Computed values

According to DFT-LDA, Br3H3S3TiZr2 (Cm) has a mixing energy relative to ZrSHBr and TiSHBr in the R3m structure of 12.41 meV atom⁻¹ and a harmonic mean of the directional hole effective masses of 1.323 m₀.